{"formula": "SnInCa", "sg": "P6₃/mmc, #194", "case": "under 1.5 GPa", "xc": "DFT-PBEsol", "mean atomic volume [A^3/atom]": 25.3}
{"formula": "PbInScCl₆", "sg": "P312, #149", "xc": "SCAN", "remark": "doubtful: it includes the strain energy of another functional's geometry", "E_form [eV/atom]": -1.75}